Calculated properties

When CsRb2KS4 (C2) is calculated with GW (G0W0@HSE06), the calculated bandgap energy is 4.5 eV.
When hexagonal Li5N3Ni3 (P-62m) is calculated with r²SCAN, the calculated bandgap energy is 0.0 eV.
We ran an optimally tuned hybrid with spin-orbit coupling on tetragonal Bi2IO4Tl (P4/mmm) and found that its calculated bandgap energy is 2.3 eV.
We ran r²SCAN on monoclinic Br2Pt2Se (C2/c) and found that its calculated bandgap energy is 1.0 eV.